Calculations on amorphous Sb13Te37S27Se23 with r²SCAN+rVV10 (remark: a learned potential made the glass) yield an average Born dynamical charge of sulfur of -1.77 e, an average Born dynamical charge of antimony of 3.30 e, an average Born dynamical charge of selenium of -1.07 e and an average Born dynamical charge of tellurium of 0.80 e.
With r²SCAN+rVV10, we obtain for non-crystalline Si$_{40}$H$_{30}$N$_{30}$ (2.287 g/cm3) (remark: a learned potential made the glass) a modulus of elasticity in tension of 109.298 GPa, an average bond length of 1.859 Å, a formation energy relative to the pure elements of -0.519 eV atom⁻¹ and a hydrostatic pressure of 1.588 GPa.
Calculations on amorphous Si-B-Zr-O-N (cation ratio Si:B:Zr = 70:24:6, N/(N+O) = 0.22) with r²SCAN with HSE06's shift (remark: a learned potential made the glass) yield a calculated band gap energy by the Tauc method of 5.108 eV and an index of refraction at 633 nm of 1.596.
With r²SCAN+rVV10, we obtain for non-crystalline 37.3Ta$_2$O$_5$–21.4Lu$_2$O$_3$–41.3HfO$_2$ (mol%) (remark: a learned potential made the glass; this method failed its lab check; its conductivities tend to be low) a κ$_{AF}$ at room temperature of 0.711 W m-1 K-1 and a thermal diffusivity α at room temperature of 0.300 mm²/s.